Computed values

With PBE0-D3(BJ) on r2SCAN+rVV10 geometries, we obtain for one CO2 molecule in SiO2 (amorphous) (bottleneck of one cell, ring = 8 Si + 8 O, d(bottleneck center–nearest atom) = 2.31 Å in the unperturbed host, guest–host d_min = 2.62 Å for C···O) (remark: not checked against measurements; a learned potential made the glass) a bottleneck energy of the easiest permeation path through the glass, relative to the permeant in vacuum of 0.88 eV and a diffusion energy barrier ΔE_diff (top of the easiest pathway through the glass, with the lowest-energy site as zero) of 1.23 eV. With rev-vdW-DF2 on r2SCAN+rVV10 geometries, we obtain for one H2 molecule in phosphosilicate glass (P/Si molar ratio 0.125, simulated as Si32P4O74) (remark: not checked against measurements; the glass is a bond-switching model) an energy barrier for permeation from the gas phase to the highest saddle point on the most favourable path through the glass, median across 5 simulation cells of 0.40 eV and a median of ETS − E_min for diffusion over 5 cells (TS: highest point of the easiest path through the glass, min: lowest-energy site) of 0.54 eV. With rev-vdW-DF2 on r2SCAN+rVV10 geometries, we obtain for one H2O molecule in amorphous SiOCN with 11% H (modelled as Si40O40N18C10H14) (at one cell's bottleneck, in a ring of 8 Si, 1 C, 2 N and 5 O atoms, centred 2.09 Å from the nearest atom of the undisturbed glass, closest contact H to O 1.72 Å) (remark: not checked against measurements; the glass is a bond-switching model; for the intact gas, which may also react with the glass) a bottleneck energy of the easiest permeation path through the glass, relative to the permeant in vacuum of -0.08 eV and a diffusion energy barrier ΔE_diff (top of the easiest pathway through the glass, with the lowest-energy site as zero) of 0.59 eV. With r2SCAN+rVV10, we obtain for one NH3 molecule in organosilicate glass (SiCOH) with CH3/Si = 1 (Si22C22O33H66 model) (diffusion bottleneck in a single cell, its center 1.51 Å from the closest atom of the guest-free glass, closest contact d(H···H) = 2.10 Å) (remark: not checked against measurements; the glass is a bond-switching model; one of the path's saddles is unconfirmed, so the barrier may be too low) a bottleneck energy of the easiest permeation path through the glass, relative to the permeant in vacuum of -0.03 eV, a diffusion energy barrier ΔE_diff (top of the easiest pathway through the glass, with the lowest-energy site as zero) of 0.34 eV and a ZPE correction to the activation energy of permeation of 0.05 eV. Calculations on one Ar atom in OSG network (SiCOH) of composition Si27C18O45H54 with 1.5 silicon atoms per CH3 group (one amorphous cell, at the diffusion path's bottleneck, nearest atom 1.77 Å from its center in the gas-free matrix, minimum penetrant–matrix distance Ar–H 2.46 Å) with rev-vdW-DF2 on r2SCAN+rVV10 geometries (remark: not checked against measurements; the glass is a bond-switching model; what the saddle joins is unconfirmed; the top is approximate, as no saddle converged) yield a bottleneck energy of the easiest permeation path through the glass, relative to the permeant in vacuum of 0.26 eV and a diffusion energy barrier ΔE_diff (top of the easiest pathway through the glass, with the lowest-energy site as zero) of 0.45 eV. With rev-vdW-DF2 on r2SCAN+rVV10 geometries, we obtain for one N2 molecule in organosilicate glass (SiCOH) with 25% of its bridges as Si-CH2-Si (Si32C16O48H32 model) (at the bottleneck of one simulation cell, in a ring of 9 Si, 3 C and 6 O atoms, centered 0.67 Å from the nearest atom of the unperturbed glass, shortest contact N–H 2.25 Å) (remark: not checked against measurements; the glass is a bond-switching model) a bottleneck energy of the easiest permeation path through the glass, relative to the permeant in vacuum of 1.10 eV and a diffusion energy barrier ΔE_diff (top of the easiest pathway through the glass, with the lowest-energy site as zero) of 1.35 eV. With rev-vdW-DF2 on r2SCAN+rVV10 geometries, we obtain for one NO molecule in amorphous SiC:H dielectric whose H atomic fraction is 42% (represented by Si40C44H60) (one amorphous cell, at the diffusion path's bottleneck, nearest atom 1.54 Å from its center in the gas-free matrix, minimum penetrant–matrix distance O–H 1.98 Å) (remark: not checked against measurements; the glass is a bond-switching model; the search can miss sites where the gas takes an electron or reacts; for the intact gas, which may also react with the glass) a bottleneck energy of the easiest permeation path through the glass, relative to the permeant in vacuum of 1.57 eV and a diffusion energy barrier ΔE_diff (top of the easiest pathway through the glass, with the lowest-energy site as zero) of 1.54 eV. Calculations on one NO molecule in amorphous Si44N62H26 (a model of SiN:H at 20 at.% H concentration) (bottleneck aperture in one simulation box, ringed by 8 Si and 8 N atoms, centered 1.18 Å from the closest atom of the empty glass, 1.94 Å N-to-N closest contact) with PBE0-D3(BJ) on r2SCAN+rVV10 geometries (remark: not checked against measurements; the glass is a bond-switching model; the search can miss sites where the gas takes an electron or reacts; for the intact gas, which may also react with the glass; the gas is partly an ion, which semilocal DFT favours) yield a bottleneck energy of the easiest permeation path through the glass, relative to the permeant in vacuum of 1.47 eV and a diffusion energy barrier ΔE_diff (top of the easiest pathway through the glass, with the lowest-energy site as zero) of 1.52 eV. With rev-vdW-DF2 on r2SCAN+rVV10 geometries, we obtain for one He atom in Si46N32C26H28 model of a-SiCN:H at 21 at% H (at the bottleneck of one simulation cell, in a ring of 9 Si, 5 C and 4 N atoms, centered 1.21 Å from the nearest atom of the unperturbed glass, shortest contact He–H 1.74 Å) (remark: not checked against measurements; the glass is a bond-switching model; bonds of the glass change) a bottleneck energy of the easiest permeation path through the glass, relative to the permeant in vacuum of 1.28 eV and a diffusion energy barrier ΔE_diff (top of the easiest pathway through the glass, with the lowest-energy site as zero) of 1.29 eV. With rev-vdW-DF2 on r2SCAN+rVV10 geometries, we obtain for one H2O molecule in hydrogenated amorphous carbon with 36 atomic percent hydrogen (simulated as C96H54) (bottleneck of one simulation cell, 28-membered C ring, centred 1.41 Å from the closest atom of the pristine glass, closest contact H···C 1.91 Å) (remark: not checked against measurements; the glass is a bond-switching model; for the intact gas, which may also react with the glass) a bottleneck energy of the easiest permeation path through the glass, relative to the permeant in vacuum of 1.06 eV and a diffusion energy barrier ΔE_diff (top of the easiest pathway through the glass, with the lowest-energy site as zero) of 1.42 eV. Calculations on one Ar atom in B/P co-doped amorphous silica (3 B and 2 P per 14 Si, Si28B6P4O75 supercell) (at the bottleneck in one glass model, encircled by 7 Si, 1 B, 3 P and 11 O atoms, centred 2.36 Å from the closest atom of the undistorted host, tightest contact 2.69 Å from guest Ar to host O) with PBE0-D3(BJ) on r2SCAN+rVV10 geometries (remark: not checked against measurements; the glass is a bond-switching model) yield a bottleneck energy of the easiest permeation path through the glass, relative to the permeant in vacuum of 0.81 eV and a diffusion energy barrier ΔE_diff (top of the easiest pathway through the glass, with the lowest-energy site as zero) of 1.00 eV. Calculations on one NO molecule in fluorosilicate glass (SiOF) with 7% F (modelled as Si36F8O68) with r2SCAN+rVV10 (remark: not checked against measurements; the glass is a bond-switching model; the search can miss sites where the gas takes an electron or reacts; in some cells a lower path may be missing) yield an energy barrier for permeation from the gas phase to the highest saddle point on the most favourable path through the glass, median across 5 simulation cells of 0.30 eV, a ZPE-corrected permeation barrier (highest point on the lowest-barrier path through the glass, relative to the free gas, median of 5 cells) of 0.35 eV, a median of ETS − E_min for diffusion over 5 cells (TS: highest point of the easiest path through the glass, min: lowest-energy site) of 0.63 eV and an E_diff incl. ZPE (top of easiest path through the glass vs. lowest site, median of 5 cells) of 0.65 eV. Calculations on one H2 molecule in a-SiBCN (8 at.% H, Si28B24N54C8H10 supercell) (bottleneck in one amorphous cell, ringed by 4 Si, 5 B and 9 N atoms, centred 1.78 Å from the closest atom of the unperturbed matrix, shortest contact d(H–H) = 1.84 Å) with rev-vdW-DF2 on r2SCAN+rVV10 geometries (remark: not checked against measurements; the glass is a bond-switching model; for the intact gas, which may also react with the glass) yield a bottleneck energy of the easiest permeation path through the glass, relative to the permeant in vacuum of 0.12 eV and a diffusion energy barrier ΔE_diff (top of the easiest pathway through the glass, with the lowest-energy site as zero) of 0.31 eV.